Simulation summary

HfSnO<sub>3</sub> (space group R-3) (T = 600 K) was studied in r²SCAN+rVV10, where its cubic forces at classical thermal displacements percent of harmonic equals 23, its four phonon percent of heat carrying phonons scattering equals 10 and its tunnelling percent of conductivity equals 5.